Computed values

Formula, System, Functional, Remark, "Standard deviation of the formation energy over sites, charge state +1 [eV]"
O vacancy holding one H in amorphous Sn-Zn oxide (Sn:Zn = 2:1), "n-type limit (E_F at the CBM), references ½O₂ and ½H₂", r2SCAN, a learned potential made the glass; not checked against measurements, 0.42